Relaxed structures from a DFT study of SiH(NMe2)3 adsorbed on hydroxylated β-Ga2O3(010), with 5.8 terminal OH and 5.8 bridging OH per nm²

They can include metastable forms and reference structures, such as a clean host or a free molecule. Learned potentials proposed many of the starting structures, and made any amorphous part.

A slab (C6Ga48H51N3O88Si), relaxed in r2SCAN+rVV10 with the first 64 atoms held:
197
Lattice="11.595 0 0 -2.9132 11.8541 0 0 0 33" pbc="T T F"
H 0.086 2.013 5
H 5.877 2.017 5.003
H 3.481 5.823 5.08
H 9.279 5.826 5.08
H 0.776 6.104 5.14
H 6.575 6.106 5.142
H 3.143 9.469 5.338
H 8.938 9.467 5.337
O 2.661 6.245 5.365
O 8.458 6.245 5.366
O -0.102 5.953 5.536
O 5.697 5.956 5.538
O 2.764 10.25 5.752
O 8.56 10.249 5.751
O -0.211 1.915 5.909
O 5.583 1.913 5.912
H -0.789 7.461 6.334
H 5.008 7.463 6.335
H 4.661 0.448 6.402
H 10.461 0.448 6.402
H -1.98 11.414 6.382
H 3.818 11.414 6.382
H 4.384 3.201 6.571
H 10.173 3.206 6.567
Ga 0.117 4.928 7.009
Ga 5.914 4.929 7.009
Ga 2.827 6.977 6.999
Ga 8.624 6.977 7
O 1.466 0.061 7.066
O 7.263 0.061 7.067
O -1.32 7.886 7.054
O 4.476 7.888 7.054
O 1.3 11.826 7.138
O 7.098 11.827 7.137
O 1.547 3.789 7.156
O 7.344 3.789 7.156
O 4.306 3.982 7.152
O 10.102 3.982 7.155
O 1.374 8.075 7.207
O 7.172 8.075 7.207
Ga 1.709 9.922 7.244
Ga 7.506 9.922 7.244
Ga 1.116 1.959 7.26
Ga 6.912 1.959 7.261
Ga 2.921 4.041 8.534
Ga 8.717 4.042 8.535
Ga 4.236 1.048 8.644
Ga 10.034 1.049 8.644
O 2.686 2.036 8.598
O 8.483 2.036 8.598
O 0.06 5.902 8.586
O 5.857 5.903 8.587
O 2.857 5.961 8.554
O 8.654 5.961 8.554
Ga -0.029 7.827 8.558
Ga 5.768 7.827 8.558
O 0.17 9.835 8.603
O 5.967 9.835 8.604
Ga -1.381 10.825 8.586
Ga 4.416 10.825 8.587
O 2.834 9.941 8.747
O 8.632 9.941 8.747
O 0.025 1.931 8.768
O 5.823 1.93 8.769
O 4.151 3.978 10.042
O 9.947 3.979 10.049
O -1.294 7.879 10.04
O 4.504 7.882 10.04
O 1.54 3.847 10.132
O 7.339 3.847 10.135
Ga -0.036 4.838 10.068
Ga 5.762 4.838 10.068
Ga 2.897 7.004 10.072
Ga 8.693 7.001 10.075
O 1.329 8.015 10.139
O 7.128 8.015 10.14
O 4.275 0.047 10.188
O 10.073 0.048 10.189
Ga 1.329 1.867 10.22
Ga 7.128 1.868 10.222
Ga 1.55 9.992 10.213
Ga 7.347 9.993 10.213
O -1.403 11.812 10.158
O 4.397 11.813 10.159
Ga 2.983 4.042 11.553
Ga 8.782 4.04 11.565
O 0.048 5.902 11.569
O 5.849 5.906 11.566
O 2.813 5.961 11.59
O 8.613 5.959 11.595
Ga -0.128 7.818 11.564
Ga 5.67 7.821 11.565
O 0.09 9.798 11.649
Ga 4.354 1.064 11.732
Ga 10.15 1.063 11.734
O 0.172 1.921 11.744
O 5.972 1.917 11.745
O 2.775 2.057 11.655
O 8.574 2.059 11.662
O 5.888 9.8 11.651
O 2.708 9.939 11.746
O 8.504 9.939 11.747
Ga -1.479 10.812 11.714
Ga 4.319 10.815 11.717
O 4.297 4.007 12.974
O 10.089 4.01 13.006
O -1.415 7.844 13.022
O 4.384 7.845 13.022
Ga 0.085 4.892 13.087
Ga 5.881 4.897 13.085
Ga 2.8 6.957 13.135
Ga 8.597 6.955 13.14
O 4.263 0.025 13.25
O 1.64 3.908 13.168
O 7.435 3.911 13.174
O 1.245 7.944 13.162
O 7.043 7.944 13.165
Ga 1.443 9.954 13.23
Ga 7.239 9.955 13.232
O 10.063 0.029 13.255
Ga 1.412 1.894 13.258
Ga 7.202 1.898 13.268
O -1.438 11.824 13.266
O 4.361 11.827 13.271
Ga 3.226 3.988 14.498
Ga 9.005 3.995 14.523
Ga -0.296 7.846 14.53
Ga 5.5 7.844 14.532
O 2.787 2.157 14.625
O 8.586 2.164 14.637
O 0.116 5.953 14.609
O 5.905 5.951 14.611
O 0.042 9.692 14.589
O 5.839 9.693 14.59
O 0.029 1.962 14.651
O 5.822 1.967 14.653
O 2.86 5.886 14.672
O 8.658 5.89 14.684
O 2.74 9.884 14.742
O 8.535 9.886 14.744
Ga 4.218 1.02 14.813
Ga 10.012 1.023 14.818
Ga -1.407 10.795 14.808
Ga 4.391 10.797 14.813
H -0.051 2.756 15.214
H 5.679 2.796 15.165
H 5.435 5.436 15.319
H -0.342 5.457 15.331
H 3.396 6.382 15.356
H 9.194 6.397 15.364
H 2.203 10.299 15.458
H 8.001 10.299 15.463
O 4.577 4.039 15.792
O 10.361 4.045 15.853
O -1.347 7.518 16.03
O 4.455 7.526 16.038
O 10.223 -0.001 16.292
O 1.511 11.842 16.285
H -1.747 8.302 16.417
H 4.048 8.314 16.409
O -1.257 11.523 16.448
H 7.216 4.118 16.531
O 4.532 11.529 16.451
H 0.826 0.077 16.725
H 6.604 0.056 16.734
H 4.291 3.877 16.726
H 0.629 11.672 16.663
H 6.433 11.699 16.688
H 10.062 4.04 16.765
H 2.095 2.669 17.226
H 7.027 2.569 17.373
H 2.333 5.137 17.42
C 7.28 3.621 17.516
H 6.462 6.215 17.659
H 8.328 3.67 17.849
C 2.59 2.616 18.204
H 3.093 1.65 18.259
C 2.932 5.017 18.331
H 3.693 5.799 18.327
N 3.555 3.698 18.354
N 6.412 4.26 18.473
C 6.665 5.684 18.599
H 7.712 5.87 18.872
H 5.334 2.007 18.994
H 1.81 2.648 18.978
Si 5.073 3.459 19.175
H 2.265 5.18 19.188
H 6.032 6.115 19.376
N 4.927 4.054 20.774
H 2.855 3.733 20.855
H 6.987 4.325 21.04
C 3.686 3.972 21.518
C 6.072 4.298 21.63
H 3.462 4.926 22.014
H 5.97 5.259 22.151
H 3.73 3.198 22.296
H 6.18 3.517 22.395

A slab (C6Ga48H51N3O88Si), relaxed in r2SCAN+rVV10 with the first 64 atoms held:
197
Lattice="11.595 0 0 -2.9132 11.8541 0 0 0 33" pbc="T T F"
H 0.086 2.013 5
H 5.877 2.017 5.003
H 3.481 5.823 5.08
H 9.279 5.826 5.08
H 0.776 6.104 5.14
H 6.575 6.106 5.142
H 3.143 9.469 5.338
H 8.938 9.467 5.337
O 2.661 6.245 5.365
O 8.458 6.245 5.366
O -0.102 5.953 5.536
O 5.697 5.956 5.538
O 2.764 10.25 5.752
O 8.56 10.249 5.751
O -0.211 1.915 5.909
O 5.583 1.913 5.912
H -0.789 7.461 6.334
H 5.008 7.463 6.335
H 4.661 0.448 6.402
H 10.461 0.448 6.402
H -1.98 11.414 6.382
H 3.818 11.414 6.382
H 4.384 3.201 6.571
H 10.173 3.206 6.567
Ga 0.117 4.928 7.009
Ga 5.914 4.929 7.009
Ga 2.827 6.977 6.999
Ga 8.624 6.977 7
O 1.466 0.061 7.066
O 7.263 0.061 7.067
O -1.32 7.886 7.054
O 4.476 7.888 7.054
O 1.3 11.826 7.138
O 7.098 11.827 7.137
O 1.547 3.789 7.156
O 7.344 3.789 7.156
O 4.306 3.982 7.152
O 10.102 3.982 7.155
O 1.374 8.075 7.207
O 7.172 8.075 7.207
Ga 1.709 9.922 7.244
Ga 7.506 9.922 7.244
Ga 1.116 1.959 7.26
Ga 6.912 1.959 7.261
Ga 2.921 4.041 8.534
Ga 8.717 4.042 8.535
Ga 4.236 1.048 8.644
Ga 10.034 1.049 8.644
O 2.686 2.036 8.598
O 8.483 2.036 8.598
O 0.06 5.902 8.586
O 5.857 5.903 8.587
O 2.857 5.961 8.554
O 8.654 5.961 8.554
Ga -0.029 7.827 8.558
Ga 5.768 7.827 8.558
O 0.17 9.835 8.603
O 5.967 9.835 8.604
Ga -1.381 10.825 8.586
Ga 4.416 10.825 8.587
O 2.834 9.941 8.747
O 8.632 9.941 8.747
O 0.025 1.931 8.768
O 5.823 1.93 8.769
O 4.149 3.978 10.047
O 9.947 3.977 10.047
O -1.295 7.88 10.037
O 4.504 7.882 10.04
O 1.541 3.846 10.135
O 7.337 3.846 10.134
Ga -0.035 4.836 10.067
Ga 5.761 4.838 10.069
Ga 2.898 7.003 10.072
Ga 8.694 7.002 10.072
O 1.33 8.015 10.138
O 7.128 8.016 10.14
O 4.275 0.048 10.188
O 10.073 0.05 10.189
Ga 1.329 1.869 10.222
Ga 7.127 1.867 10.222
Ga 1.549 9.993 10.212
Ga 7.348 9.994 10.212
O -1.401 11.814 10.157
O 4.396 11.813 10.158
Ga 2.986 4.042 11.566
Ga 8.78 4.039 11.562
O 0.048 5.902 11.566
O 5.844 5.904 11.568
O 2.814 5.961 11.591
O 8.608 5.956 11.589
Ga -0.128 7.819 11.559
Ga 5.671 7.82 11.564
O 0.09 9.799 11.648
O 5.889 9.803 11.648
Ga 4.353 1.063 11.734
Ga 10.152 1.064 11.735
O 0.174 1.921 11.746
O 5.97 1.918 11.745
O 2.775 2.058 11.662
O 8.574 2.058 11.662
O 2.708 9.939 11.746
O 8.505 9.946 11.746
Ga -1.477 10.816 11.715
Ga 4.319 10.813 11.714
O 4.286 4.006 12.999
O 10.089 4.01 13.001
O -1.421 7.845 13.008
O 4.383 7.856 13.02
Ga 0.085 4.892 13.083
Ga 5.872 4.892 13.087
Ga 2.803 6.959 13.133
Ga 8.591 6.952 13.132
O 1.639 3.912 13.176
O 7.429 3.906 13.173
O 1.244 7.942 13.161
O 7.043 7.948 13.157
Ga 1.444 9.953 13.231
Ga 7.239 9.957 13.228
O 4.261 0.023 13.251
O 10.064 0.031 13.257
Ga 1.415 1.901 13.262
Ga 7.202 1.895 13.267
O -1.437 11.828 13.27
O 4.363 11.825 13.267
Ga 3.216 3.996 14.539
Ga 9.002 3.995 14.513
Ga -0.31 7.847 14.517
Ga 5.499 7.848 14.53
O 0.026 1.975 14.647
O 2.787 2.161 14.641
O 8.586 2.166 14.64
O 0.101 5.955 14.607
O 5.913 5.964 14.601
O 0.042 9.689 14.585
O 5.842 9.694 14.59
O 5.833 1.944 14.661
O 2.877 5.897 14.67
O 8.65 5.885 14.672
O 2.739 9.89 14.748
O 8.535 9.883 14.74
Ga 4.216 1.018 14.815
Ga 10.015 1.027 14.82
Ga -1.405 10.792 14.806
Ga 4.394 10.797 14.809
H -0.059 2.777 15.199
H 5.692 2.775 15.172
H -0.365 5.447 15.319
H 5.467 5.444 15.318
H 9.184 6.403 15.348
H 3.397 6.403 15.362
H 2.203 10.309 15.464
H 8.001 10.305 15.455
O 4.638 4.017 15.783
O 10.349 4.059 15.85
O -1.404 7.538 15.993
O 4.457 7.53 16.04
O 10.239 0.001 16.292
H -1.855 8.324 16.316
O 1.496 11.844 16.29
H 4.035 8.316 16.401
O 4.562 11.52 16.45
O -1.273 11.492 16.458
H 0.792 0.006 16.738
H 6.672 0.13 16.712
H 4.353 3.946 16.715
H 2.006 4.389 16.693
H 0.615 11.685 16.674
H 6.446 11.689 16.677
H 10.097 4.028 16.777
H 0.968 6.561 16.831
H 0.994 2.27 17.165
H 1.791 7.997 17.461
C 1.276 7.067 17.744
H 5.919 4.582 18.144
C 0.696 2.28 18.215
Si 2.295 4.551 18.157
H 4.806 5.955 18.192
H -0.396 2.175 18.265
H 0.37 7.344 18.296
H 5.038 2.3 18.47
N 2.152 6.208 18.515
N 3.913 4.087 18.566
H 1.129 1.384 18.684
C 5.045 5 18.66
N 1.141 3.499 18.857
H 3.356 2.099 18.967
C 4.225 2.751 19.053
H 3.288 7.702 19.475
H 5.335 5.173 19.705
C 2.655 6.838 19.717
H 4.538 2.773 20.105
C 0.877 3.533 20.281
H 3.249 6.137 20.303
H 1.833 7.198 20.351
H -0.195 3.406 20.478
H 1.181 4.493 20.702
H 1.409 2.736 20.822

A slab (C6Ga48H51N3O88Si), relaxed in r2SCAN+rVV10 with the first 64 atoms held:
197
Lattice="11.595 0 0 -2.9132 11.8541 0 0 0 33" pbc="T T F"
H 0.086 2.013 5
H 5.877 2.017 5.003
H 3.481 5.823 5.08
H 9.279 5.826 5.08
H 0.776 6.104 5.14
H 6.575 6.106 5.142
H 3.143 9.469 5.338
H 8.938 9.467 5.337
O 2.661 6.245 5.365
O 8.458 6.245 5.366
O -0.102 5.953 5.536
O 5.697 5.956 5.538
O 2.764 10.25 5.752
O 8.56 10.249 5.751
O -0.211 1.915 5.909
O 5.583 1.913 5.912
H -0.789 7.461 6.334
H 5.008 7.463 6.335
H 4.661 0.448 6.402
H 10.461 0.448 6.402
H -1.98 11.414 6.382
H 3.818 11.414 6.382
H 4.384 3.201 6.571
H 10.173 3.206 6.567
Ga 0.117 4.928 7.009
Ga 5.914 4.929 7.009
Ga 2.827 6.977 6.999
Ga 8.624 6.977 7
O 1.466 0.061 7.066
O 7.263 0.061 7.067
O -1.32 7.886 7.054
O 4.476 7.888 7.054
O 1.3 11.826 7.138
O 7.098 11.827 7.137
O 1.547 3.789 7.156
O 7.344 3.789 7.156
O 4.306 3.982 7.152
O 10.102 3.982 7.155
O 1.374 8.075 7.207
O 7.172 8.075 7.207
Ga 1.709 9.922 7.244
Ga 7.506 9.922 7.244
Ga 1.116 1.959 7.26
Ga 6.912 1.959 7.261
Ga 2.921 4.041 8.534
Ga 8.717 4.042 8.535
Ga 4.236 1.048 8.644
Ga 10.034 1.049 8.644
O 2.686 2.036 8.598
O 8.483 2.036 8.598
O 0.06 5.902 8.586
O 5.857 5.903 8.587
O 2.857 5.961 8.554
O 8.654 5.961 8.554
Ga -0.029 7.827 8.558
Ga 5.768 7.827 8.558
O 0.17 9.835 8.603
O 5.967 9.835 8.604
Ga -1.381 10.825 8.586
Ga 4.416 10.825 8.587
O 2.834 9.941 8.747
O 8.632 9.941 8.747
O 0.025 1.931 8.768
O 5.823 1.93 8.769
O 4.15 3.977 10.043
O 9.948 3.979 10.049
O -1.293 7.878 10.041
O 4.503 7.884 10.039
O 1.54 3.847 10.133
O 7.339 3.847 10.134
Ga -0.036 4.839 10.069
Ga 5.761 4.836 10.066
Ga 2.898 7.004 10.072
Ga 8.694 7.001 10.074
O 1.329 8.014 10.14
O 7.128 8.016 10.139
O 4.275 0.047 10.188
O 10.074 0.049 10.189
Ga 1.329 1.867 10.221
Ga 7.128 1.868 10.221
Ga 1.55 9.992 10.213
Ga 7.348 9.993 10.213
O -1.402 11.813 10.158
O 4.396 11.813 10.158
Ga 2.982 4.042 11.556
Ga 8.783 4.04 11.564
O 0.049 5.9 11.572
O 5.848 5.907 11.561
O 2.814 5.961 11.59
O 8.612 5.959 11.593
Ga -0.128 7.817 11.566
Ga 5.67 7.822 11.563
O 5.889 9.802 11.649
Ga 4.353 1.063 11.733
Ga 10.15 1.064 11.734
O 0.173 1.922 11.745
O 5.971 1.918 11.743
O 2.775 2.057 11.657
O 8.574 2.06 11.659
O 0.09 9.797 11.65
O 2.707 9.938 11.746
O 8.506 9.941 11.747
Ga -1.477 10.813 11.715
Ga 4.318 10.813 11.715
O 4.296 4.005 12.978
O 10.089 4.009 13.007
O -1.413 7.842 13.023
O 4.382 7.851 13.02
Ga 0.085 4.889 13.092
Ga 5.88 4.896 13.078
Ga 2.802 6.956 13.136
Ga 8.596 6.957 13.137
O 1.642 3.909 13.17
O 7.434 3.91 13.172
O 1.245 7.94 13.166
O 7.044 7.947 13.16
Ga 1.442 9.954 13.232
Ga 7.242 9.957 13.232
O 4.263 0.025 13.252
O 10.065 0.031 13.255
Ga 1.415 1.897 13.259
Ga 7.2 1.895 13.264
O -1.437 11.827 13.267
O 4.36 11.825 13.268
Ga 3.234 3.988 14.508
Ga 9.001 3.994 14.519
Ga -0.296 7.845 14.532
Ga 5.501 7.847 14.529
O 2.791 2.159 14.628
O 8.583 2.161 14.627
O 0.11 5.945 14.618
O 5.901 5.957 14.596
O 0.041 9.693 14.589
O 5.842 9.693 14.587
O 0.027 1.97 14.65
O 5.825 1.965 14.654
O 2.867 5.885 14.674
O 8.654 5.892 14.677
O 2.74 9.882 14.741
O 8.538 9.888 14.744
Ga 4.221 1.018 14.818
Ga 10.013 1.026 14.818
Ga -1.405 10.798 14.81
Ga 4.393 10.793 14.808
H -0.039 2.752 15.229
H 5.681 2.793 15.17
H 5.441 5.441 15.31
H -0.354 5.462 15.343
H 3.402 6.385 15.357
H 9.189 6.395 15.36
H 2.207 10.295 15.461
H 8.003 10.3 15.463
O 4.596 4.037 15.797
O 10.318 4.042 15.879
O -1.349 7.517 16.029
O 4.46 7.523 16.037
O 10.226 0.006 16.294
O 1.515 11.846 16.292
H -1.743 8.301 16.422
H 4.052 8.309 16.413
O -1.252 11.532 16.447
O 4.542 11.513 16.45
H 0.83 0.083 16.727
H 6.629 0.08 16.72
H 4.348 3.904 16.742
H 7.065 4.937 16.708
H 0.634 11.682 16.674
H 6.434 11.7 16.683
H 9.997 4.015 16.784
H 7.414 2.506 16.936
H 2.271 2.67 17.224
H 2.46 5.169 17.286
C 6.983 5.023 17.801
C 7.378 2.658 18.025
H 6.282 5.834 18.01
C 2.695 2.67 18.237
H 7.972 5.326 18.178
C 2.904 5.079 18.287
H 3.233 1.73 18.361
H 8.413 2.803 18.372
N 3.592 3.804 18.43
N 6.542 3.78 18.393
H 3.598 5.908 18.419
H 7.011 1.737 18.477
H 1.86 2.691 18.95
H 2.086 5.187 19.011
Si 5.096 3.619 19.295
H 5.092 2.194 19.72
N 5.112 4.824 20.511
H 7.189 5.094 20.486
H 3.071 4.576 20.939
C 6.323 5.381 21.081
H 6.272 6.477 21.111
C 3.943 5.107 21.32
H 3.711 6.18 21.329
H 6.482 5.029 22.109
H 4.097 4.792 22.361

A slab (C6Ga48H51N3O88Si), relaxed in r2SCAN+rVV10 with the first 64 atoms held:
197
Lattice="11.595 0 0 -2.9132 11.8541 0 0 0 33" pbc="T T F"
H 0.086 2.013 5
H 5.877 2.017 5.003
H 3.481 5.823 5.08
H 9.279 5.826 5.08
H 0.776 6.104 5.14
H 6.575 6.106 5.142
H 3.143 9.469 5.338
H 8.938 9.467 5.337
O 2.661 6.245 5.365
O 8.458 6.245 5.366
O -0.102 5.953 5.536
O 5.697 5.956 5.538
O 2.764 10.25 5.752
O 8.56 10.249 5.751
O -0.211 1.915 5.909
O 5.583 1.913 5.912
H -0.789 7.461 6.334
H 5.008 7.463 6.335
H 4.661 0.448 6.402
H 10.461 0.448 6.402
H -1.98 11.414 6.382
H 3.818 11.414 6.382
H 4.384 3.201 6.571
H 10.173 3.206 6.567
Ga 0.117 4.928 7.009
Ga 5.914 4.929 7.009
Ga 2.827 6.977 6.999
Ga 8.624 6.977 7
O 1.466 0.061 7.066
O 7.263 0.061 7.067
O -1.32 7.886 7.054
O 4.476 7.888 7.054
O 1.3 11.826 7.138
O 7.098 11.827 7.137
O 1.547 3.789 7.156
O 7.344 3.789 7.156
O 4.306 3.982 7.152
O 10.102 3.982 7.155
O 1.374 8.075 7.207
O 7.172 8.075 7.207
Ga 1.709 9.922 7.244
Ga 7.506 9.922 7.244
Ga 1.116 1.959 7.26
Ga 6.912 1.959 7.261
Ga 2.921 4.041 8.534
Ga 8.717 4.042 8.535
Ga 4.236 1.048 8.644
Ga 10.034 1.049 8.644
O 2.686 2.036 8.598
O 8.483 2.036 8.598
O 0.06 5.902 8.586
O 5.857 5.903 8.587
O 2.857 5.961 8.554
O 8.654 5.961 8.554
Ga -0.029 7.827 8.558
Ga 5.768 7.827 8.558
O 0.17 9.835 8.603
O 5.967 9.835 8.604
Ga -1.381 10.825 8.586
Ga 4.416 10.825 8.587
O 2.834 9.941 8.747
O 8.632 9.941 8.747
O 0.025 1.931 8.768
O 5.823 1.93 8.769
O 4.15 3.979 10.049
O 9.948 3.978 10.042
O -1.293 7.883 10.039
O 4.504 7.879 10.041
O 1.541 3.847 10.134
O 7.338 3.847 10.132
Ga -0.036 4.837 10.068
Ga 5.762 4.839 10.07
Ga 2.896 7.001 10.075
Ga 8.695 7.005 10.071
O 1.331 8.016 10.139
O 7.127 8.015 10.14
O 4.276 0.048 10.189
O 10.073 0.047 10.188
Ga 1.33 1.868 10.221
Ga 7.126 1.867 10.221
Ga 1.55 9.993 10.213
Ga 7.347 9.992 10.213
O -1.401 11.814 10.157
O 4.396 11.812 10.159
Ga 2.985 4.04 11.564
Ga 8.78 4.043 11.555
O 0.052 5.907 11.564
O 5.846 5.902 11.572
O 2.816 5.958 11.594
O 8.611 5.962 11.588
Ga -0.126 7.821 11.564
Ga 5.669 7.818 11.566
O 0.091 9.802 11.65
Ga 4.352 1.063 11.735
Ga 10.15 1.063 11.733
O 0.173 1.918 11.743
O 5.969 1.921 11.745
O 2.776 2.06 11.661
O 8.573 2.057 11.656
O 5.887 9.798 11.651
O 2.708 9.941 11.748
O 8.505 9.94 11.747
Ga -1.479 10.814 11.713
Ga 4.32 10.813 11.716
O 4.292 4.009 13.008
O 10.097 4.005 12.974
O -1.414 7.848 13.018
O 4.385 7.841 13.024
Ga 0.084 4.9 13.084
Ga 5.883 4.889 13.09
Ga 2.799 6.955 13.14
Ga 8.599 6.956 13.133
O 1.637 3.91 13.173
O 7.439 3.909 13.165
O 1.247 7.944 13.161
O 7.043 7.943 13.167
Ga 1.444 9.955 13.233
Ga 7.24 9.955 13.233
O 4.266 0.029 13.258
O 10.059 0.027 13.252
Ga 1.402 1.897 13.265
Ga 7.211 1.897 13.258
O -1.437 11.827 13.265
O 4.36 11.827 13.268
Ga 3.204 3.993 14.52
Ga 9.032 3.991 14.501
Ga -0.3 7.842 14.532
Ga 5.503 7.845 14.532
O 5.822 1.972 14.646
O 2.784 2.161 14.632
O 8.584 2.162 14.629
O 5.907 5.944 14.618
O 0.109 5.954 14.609
O 0.045 9.688 14.589
O 5.84 9.693 14.59
O 0.022 1.968 14.654
O 2.857 5.889 14.682
O 8.658 5.884 14.667
O 2.742 9.885 14.744
O 8.538 9.892 14.746
Ga 4.214 1.026 14.821
Ga 10.013 1.022 14.816
Ga -1.4 10.794 14.803
Ga 4.392 10.798 14.81
H 5.763 2.749 15.231
H -0.125 2.795 15.169
H -0.353 5.434 15.319
H 5.442 5.46 15.341
H 3.393 6.394 15.363
H 9.188 6.39 15.352
H 2.207 10.299 15.462
H 8.005 10.311 15.463
O 10.386 4.036 15.796
O 4.52 4.042 15.882
O -1.368 7.527 16.022
O 4.454 7.517 16.03
O 4.443 0.006 16.294
O 7.307 11.849 16.291
H -1.779 8.315 16.388
H 4.056 8.299 16.422
O -1.232 11.534 16.435
O 4.543 11.534 16.446
H 0.868 0.128 16.698
H 6.618 0.07 16.727
H 10.076 3.967 16.737
H 0.653 11.697 16.685
H 6.424 11.684 16.67
H 4.201 4.033 16.788
H 1.283 2.585 16.921
H 7.86 4.96 17.184
H 8.103 2.505 17.303
H 1.276 4.287 17.438
C 1.375 3.255 17.786
C 8.387 5.047 18.144
H 8.953 5.98 18.128
H 2.392 3.118 18.187
C 8.605 2.629 18.27
N 9.287 3.918 18.331
H 9.327 1.817 18.365
H 0.128 0.886 18.49
N 0.388 2.968 18.807
H 7.618 5.113 18.926
H -0.342 5.423 18.887
H 7.849 2.517 19.06
C 0.433 1.595 19.271
Si -0.837 4.07 19.255
H 1.448 1.326 19.589
H -0.239 1.464 20.121
H 8.352 4.056 20.754
N 10.425 3.792 20.912
H 0.852 3.538 21.395
C 9.125 3.988 21.517
C -0.107 3.682 21.892
H 9.086 4.904 22.123
H 8.874 3.147 22.177
H -0.038 4.581 22.52
H -0.278 2.827 22.558

A slab (C6Ga48H51N3O88Si), relaxed in r2SCAN+rVV10 with the first 64 atoms held:
197
Lattice="11.595 0 0 -2.9132 11.8541 0 0 0 33" pbc="T T F"
H 0.086 2.013 5
H 5.877 2.017 5.003
H 3.481 5.823 5.08
H 9.279 5.826 5.08
H 0.776 6.104 5.14
H 6.575 6.106 5.142
H 3.143 9.469 5.338
H 8.938 9.467 5.337
O 2.661 6.245 5.365
O 8.458 6.245 5.366
O -0.102 5.953 5.536
O 5.697 5.956 5.538
O 2.764 10.25 5.752
O 8.56 10.249 5.751
O -0.211 1.915 5.909
O 5.583 1.913 5.912
H -0.789 7.461 6.334
H 5.008 7.463 6.335
H 4.661 0.448 6.402
H 10.461 0.448 6.402
H -1.98 11.414 6.382
H 3.818 11.414 6.382
H 4.384 3.201 6.571
H 10.173 3.206 6.567
Ga 0.117 4.928 7.009
Ga 5.914 4.929 7.009
Ga 2.827 6.977 6.999
Ga 8.624 6.977 7
O 1.466 0.061 7.066
O 7.263 0.061 7.067
O -1.32 7.886 7.054
O 4.476 7.888 7.054
O 1.3 11.826 7.138
O 7.098 11.827 7.137
O 1.547 3.789 7.156
O 7.344 3.789 7.156
O 4.306 3.982 7.152
O 10.102 3.982 7.155
O 1.374 8.075 7.207
O 7.172 8.075 7.207
Ga 1.709 9.922 7.244
Ga 7.506 9.922 7.244
Ga 1.116 1.959 7.26
Ga 6.912 1.959 7.261
Ga 2.921 4.041 8.534
Ga 8.717 4.042 8.535
Ga 4.236 1.048 8.644
Ga 10.034 1.049 8.644
O 2.686 2.036 8.598
O 8.483 2.036 8.598
O 0.06 5.902 8.586
O 5.857 5.903 8.587
O 2.857 5.961 8.554
O 8.654 5.961 8.554
Ga -0.029 7.827 8.558
Ga 5.768 7.827 8.558
O 0.17 9.835 8.603
O 5.967 9.835 8.604
Ga -1.381 10.825 8.586
Ga 4.416 10.825 8.587
O 2.834 9.941 8.747
O 8.632 9.941 8.747
O 0.025 1.931 8.768
O 5.823 1.93 8.769
O 4.16 3.974 10.059
O 9.953 3.98 10.062
Ga -0.029 4.843 10.071
Ga 5.768 4.849 10.078
Ga 2.894 7.001 10.069
Ga 8.689 7 10.073
O -1.3 7.888 10.052
O 4.5 7.886 10.054
O 4.275 0.036 10.194
O 10.074 0.044 10.196
Ga 1.322 1.877 10.211
Ga 7.119 1.875 10.215
O 1.549 3.848 10.155
O 7.342 3.851 10.152
O 1.323 8.011 10.163
O 7.122 8.014 10.158
Ga 1.562 9.982 10.205
Ga 7.349 9.988 10.206
O -1.397 11.822 10.157
O 4.39 11.819 10.167
Ga 3.005 4.034 11.563
Ga 8.786 4.048 11.564
O 0.05 5.909 11.594
O 5.841 5.91 11.599
O 2.823 5.952 11.599
O 8.623 5.966 11.612
Ga -0.145 7.82 11.566
Ga 5.664 7.824 11.566
Ga 4.357 1.045 11.731
Ga 10.151 1.067 11.729
O 2.784 2.055 11.693
O 8.569 2.064 11.686
O 0.096 9.789 11.702
O 5.892 9.799 11.683
Ga -1.477 10.805 11.685
Ga 4.318 10.812 11.715
O 0.171 1.932 11.759
O 5.958 1.941 11.774
O 2.712 9.92 11.757
O 8.509 9.927 11.766
O 4.274 4.025 13.067
O 10.07 4.005 13.052
Ga 0.066 4.872 13.088
Ga 5.873 4.902 13.121
Ga 2.823 6.949 13.131
O -1.401 7.848 13.077
O 4.396 7.85 13.082
Ga 1.426 1.897 13.242
Ga 7.226 1.916 13.238
O 1.611 3.874 13.219
O 7.427 3.92 13.209
Ga 8.602 6.953 13.157
O 7.054 7.954 13.224
Ga 1.455 9.935 13.236
Ga 7.243 9.97 13.232
O 4.316 0.005 13.282
O 10.1 0.041 13.272
O 1.261 7.945 13.267
O -1.418 11.829 13.251
O 4.361 11.84 13.276
Ga 5.55 7.88 14.545
Ga 3.16 3.987 14.55
Ga 8.961 4.002 14.551
Ga -0.294 7.85 14.574
O 5.884 9.739 14.631
O 2.823 2.136 14.681
O 8.576 2.157 14.677
O 0.142 5.911 14.694
O 2.736 5.892 14.716
O 8.621 5.903 14.736
O 5.816 5.963 14.679
O 0.068 9.713 14.717
Ga -1.42 10.76 14.728
Ga 4.29 1.041 14.794
Ga 10.022 1.037 14.825
O 0.11 1.899 14.793
O 2.792 9.88 14.763
Ga 4.426 10.822 14.809
O 5.904 1.995 14.852
H 1.774 5.931 14.943
O 8.534 9.919 14.861
H -0.045 2.762 15.237
H 2.896 9.017 15.196
H 5.215 5.482 15.299
H -0.376 5.387 15.373
H 9.191 6.397 15.396
H 6.487 1.554 15.514
H 7.986 10.414 15.528
O 10.356 4.055 15.882
H 4.962 3.478 16.037
H 1.222 0.85 16.113
O 4.316 4.203 16.065
O -1.365 7.537 16.084
H 1.369 10.976 16.102
O 4.564 7.918 16.151
O 10.139 -0.001 16.313
H -1.914 8.309 16.273
O -1.298 11.831 16.327
O 4.344 11.85 16.333
O 4.13 0.048 16.359
H 2.642 0.09 16.479
H 6.332 11.748 16.673
H 10.079 3.937 16.796
H 3.542 11.631 16.824
H 6.63 6.321 16.921
H 0.872 6.581 17.15
H 4.529 5.275 17.3
H 6.261 9.464 17.281
H 2.264 5.53 17.423
H 0.988 8.905 17.576
Si 4.159 7.668 17.656
C 1.689 6.357 17.844
C 6.343 5.981 17.914
N 4.858 5.963 18.037
H 6.724 4.969 18.062
N 2.518 7.529 18.07
C 6.059 9.559 18.347
C 1.722 8.712 18.369
H 2.361 9.591 18.468
H 5.872 10.619 18.557
H 6.755 6.648 18.671
N 4.91 8.753 18.724
H 1.224 6.017 18.781
H 6.96 9.265 18.905
H 1.167 8.583 19.308
C 4.484 5.42 19.364
H 4.889 4.412 19.467
H 3.403 5.39 19.463
H 4.902 6.059 20.142
C 4.541 8.915 20.116
H 4.303 9.964 20.337
H 3.666 8.312 20.356
H 5.361 8.622 20.786
